DFT results

compound	symmetry	theory	remark	result
HfTiZnGa	I-4m2	hybrid DFT (HSE06)	without LO-TO splitting	highest Γ-point phonon frequency 243 cm-1
CaIr2SiP	I4mm	DFT (r2SCAN)	-	ρph(300 K) in the ab plane 20.73 μΩ·cm; 300 K lattice-scattering resistivity along c 13.47 μΩ·cm; total EPC strength λ 0.259; electron mean free path at room temperature 11.91 nm